Computed values

Crystal	System	Method	Remark	Bader charge of Hf (ground state) [e]	Bader charge of Hf (with the core hole, counting its charge) [e]
clean m-HfO2(001)	surface Hf atom (bonded to 4 O, and to C and F of the adsorbate; 0.8 Å below the adsorbate-free surface's top heavy atom) beside intact adsorbed hexafluorobutadiene, surface coverage 0.95 nm⁻²	r²SCAN on r²SCAN+rVV10 geometries	the surface is metastable, as it has a lower form; at best metastable, as a reacted form is lower; a bond of the surface opens	2.52	2.63